Q: What does r2SCAN+rVV10 give for a surface W atom (bonded to H and 10 W; level with the adsorbate-free surface's top heavy atom; one of 2 alike) beside reacted HCl (split into Cl (on W) and H (on W)) on W(110) (clean surface) (coverage 0.88 per nm²) (remark: other products may be lower)?
A: The bond length d(W-H) is 1.92 Å, the shortest W–W bond length is 2.66 Å and the largest bonded W–W distance is 3.18 Å.